The neutral tin vacancy in Bi5Sn2Sr4 in P-1, triclinic (simulation box of 33 atoms) was studied in HISS, where its average DOS within approximately ±0.4 eV of the Fermi level equals 0.370 states/eV per atom. Within HISS, the Ni4TiP2(001) surface in P42/mnm, tetragonal (3.5 Å thick film) is found to have a calculated band gap Eg of 0.0 eV.